Computed values

Q: What does DFT (r2SCAN) give for monoclinic CeTe₂O₆ (P2₁/c)?
A: The calculated density is 5.80 g/cm³, the energy relative to competing phases is 30 meV/atom and the energy of cohesion is 4.76 eV per atom.

Task: estimate the r2SCAN+rVV10 result for orthorhombic CdBaSiTe₄ (Ama2).
Answer: calculated density 5.21 g/cm³, energy relative to competing phases 88 meV/atom and energy of cohesion 3.36 eV per atom

Task: estimate the DFT (r2SCAN) result for cubic AlHfFe₂ (Fm3̄m).
Answer: calculated density 9.16 g/cm³, energy relative to competing phases 156 meV/atom, energy of cohesion 4.99 eV per atom and D(EF) 0.90 per eV per atom

Q: What does r2SCAN+U give for Sr10Fe5WMo4O30 (P-1)?
A: The calculated density is 5.91 g/cm³ and the energy relative to competing phases is 2 meV/atom.

Task: estimate the DFT (r2SCAN) result for hexagonal VZr₂CrN₄ (P6₃/mmc).
Answer: calculated density 6.73 g/cm³, energy relative to competing phases 191 meV/atom, energy of cohesion 6.18 eV per atom and D(EF) 0.28 per eV per atom

Q: What does r2SCAN+rVV10 give for hexagonal W₂TaRbSe₆ (P6₃/mcm)?
A: The calculated density is 7.07 g/cm³, the energy relative to competing phases is -11 meV/atom and the energy of cohesion is 5.09 eV per atom.

Q: What does DFT (r2SCAN) give for KB9As2P8 (C222)?
A: The calculated density is 3.33 g/cm³, the energy relative to competing phases is 42 meV/atom and the energy of cohesion is 4.89 eV per atom.

Q: What does r2SCAN+rVV10 give for monoclinic BiSb₃S₆ (P2₁/m)?
A: The calculated density is 5.10 g/cm³, the energy relative to competing phases is 22 meV/atom and the energy of cohesion is 3.27 eV per atom.

Task: estimate the r2SCAN+rVV10 result for trigonal ordered LiMo₃Se₁.₅S₁.₅ (P3̄).
Answer: calculated density 5.62 g/cm³, energy relative to competing phases 84 meV/atom and energy of cohesion 4.78 eV per atom

Task: estimate the DFT (r2SCAN) result for Hf3Ti3C2N3 (P1).
Answer: calculated density 9.45 g/cm³, energy relative to competing phases 33 meV/atom, energy of cohesion 7.21 eV per atom and D(EF) 0.31 per eV per atom

Q: What does DFT (r2SCAN) give for triclinic ZrCa₁₁C₂₄ (P1̄)?
A: The calculated density is 2.44 g/cm³, the energy relative to competing phases is 138 meV/atom and the energy of cohesion is 6.00 eV per atom.

Task: estimate the DFT (r2SCAN) result for rhombohedral VLiB₃ (R3̄m).
Answer: calculated density 3.18 g/cm³, energy of cohesion 5.54 eV per atom and D(EF) 0.277 per eV per atom

Task: estimate the HSEsol result for triclinic TcCd₈Hg₂MgS₁₂ (P1).
Answer: calculated density 5.13 g/cm³ and energy relative to competing phases 117 meV/atom

Q: What does DFT (r2SCAN) give for tetragonal GaSc₆N₆ (P4/nmm)?
A: The calculated density is 4.62 g/cm³, the energy relative to competing phases is 65 meV/atom, the energy of cohesion is 6.23 eV per atom and the D(EF) is 0.11 per eV per atom.

Task: estimate the DFT (r2SCAN) result for Hf2ZrSi2Se (Pmmn).
Answer: calculated density 8.89 g/cm³, energy of cohesion 6.10 eV per atom and D(EF) 0.338 per eV per atom

Task: estimate the rev-vdW-DF2 result for orthorhombic Li₂Cs₃GeAsP₂ (C222).
Answer: calculated density 4.16 g/cm³ and energy relative to competing phases 29 meV/atom

Q: What does DFT (r2SCAN) give for rhombohedral BiYO₃ (R3̄)?
A: The calculated density is 6.63 g/cm³, the energy relative to competing phases is 112 meV/atom and the energy of cohesion is 5.47 eV per atom.

Task: estimate the DFT (r2SCAN) result for rhombohedral Ac₂AsS (R3̄m).
Answer: calculated density 7.54 g/cm³, energy relative to competing phases -10 meV/atom, energy of cohesion 5.29 eV per atom and D(EF) 0.34 per eV per atom

Task: estimate the DFT (r2SCAN) result for ZrSiP (P4/nmm).
Answer: calculated density 4.84 g/cm³, energy relative to competing phases 165 meV/atom, energy of cohesion 5.45 eV per atom and D(EF) 0.28 per eV per atom

Q: What does DFT (r2SCAN) give for monoclinic ZrPaSrNaO₆ (P2₁)?
A: The calculated density is 6.14 g/cm³, the energy relative to competing phases is 41 meV/atom and the energy of cohesion is 6.64 eV per atom.

Q: What does DFT (r2SCAN) give for monoclinic PtK₄O₅ (C2)?
A: The calculated density is 4.10 g/cm³ and the energy of cohesion is 3.45 eV per atom.

Q: What does DFT (r2SCAN) give for tetragonal Al₂Ag₃Si₂O₉ (I4₁/amd)?
A: The calculated density is 3.40 g/cm³, the energy of cohesion is 5.20 eV per atom and the D(EF) is 0.351 per eV per atom.

Q: What does DFT (r2SCAN) give for monoclinic TiHgO₃ (C2/m)?
A: The calculated density is 7.11 g/cm³ and the energy of cohesion is 4.87 eV per atom.

Task: estimate the DFT (r2SCAN) result for triclinic V₂CuAg₅O₈ (P1).
Answer: calculated density 6.23 g/cm³, energy relative to competing phases 18 meV/atom and energy of cohesion 4.43 eV per atom